Calculated properties

pristine Cu(111), inhibitor layer of trimethoxy(propyl)silane (bound by Si(nPr)(OMe)3 → SiC6H15O3* + ½ H2), 1.48 nm² surface unit cell | optB88-vdW//r²SCAN+rVV10 (remark: r2SCAN+rVV10 missed its lab check on layers' densities and losses; the full layer is bonded otherwise than a lone molecule; the full layer is unfavourable at 200 °C and 100 Pa; this layer may not form) | reaction energy per added molecule (from 1.3 to 2 per nm²) -0.12 eV | reaction energy per added molecule (from 2 to 2.7 per nm²) 1.35 eV
a-SiO₂ substrate with 4.1 Si-CH₃ sites per square nanometre, inhibitor layer of aniline (bound by aniline → C6H6N* + H*, opening a bond of the surface), 1.45 nm² surface unit cell | HSE06-D3(BJ)//r²SCAN+rVV10 (remark: r2SCAN+rVV10 missed its lab check on layers' densities and losses; one patch of a glass that a learned potential made; sensitive to the site; the slab may have a lower form; this layer may not form) | reaction energy per added molecule (from 0 to 0.7 per nm²) -1.39 eV | reaction energy per added molecule (from 0.7 to 1.4 per nm²) -0.74 eV | reaction energy per added molecule (from 1.4 to 2.1 per nm²) -0.67 eV | reaction energy per added molecule (from 2.1 to 2.8 per nm²) -0.11 eV | reaction energy per added molecule (from 2.8 to 3.4 per nm²) 0.56 eV
a-HfO₂ slab with 6.7 surface OH per nm², inhibitor layer of benzaldehyde (bound by benzaldehyde → benzaldehyde*), 1.19 nm² surface unit cell | rev-vdW-DF2//r²SCAN+rVV10 (remark: r2SCAN+rVV10 missed its lab check on layers' densities and losses; one more molecule would fit; one patch of a glass that a learned potential made; this layer may not form) | reaction energy per added molecule (from 0 to 0.8 per nm²) -1.12 eV | reaction energy per added molecule (from 0.8 to 1.7 per nm²) -0.65 eV
pristine (0001) face of the α polymorph of Al₂O₃, ordered monolayer of the carboxylic acid C5H10O2 (R-COOH → RCOO* + H*, R = butyl, H* on a surface anion) | optB88-vdW on rev-vdW-DF2 geometries (remark: not checked against measurements; a small difference, which magnifies errors; at one density or more, a surface atom has sunk, which raises the work function, and another form may be as low) | reaction energy per added molecule (on going from 2.56 to 3.41 per nm², negative if favourable) -2.2 eV | reaction energy per added molecule (on going from 3.41 to 5.11 per nm², negative if favourable) -2.7 eV
bare Ru(0001), ordered monolayer of the phosphonic acid C11H26NO3P (R-PO(OH)2 → RPO3H* + ½ H2, R = 11-aminoundecyl) | rev-vdW-DF2 (remark: not checked against measurements; a small difference, which magnifies errors) | reaction energy per added molecule (on going from 3.17 to 3.97 per nm², negative if favourable) -3.3 eV | reaction energy per added molecule (on going from 3.97 to 4.54 per nm², negative if favourable) -3.5 eV